Computed values

[hybrid DFT (HSE06)] tetragonal ZnCuZr4 (P4/mmm), on the lattice of Ti4CuZn: lowest optical phonon at the zone centre (negative if imaginary) = 100.5 cm⁻¹
[PET-OMat-S (machine-learned potential)] rhombohedral SiSn (R-3m) (remark: without LO-TO splitting): highest zone-center phonon frequency = 436 cm-1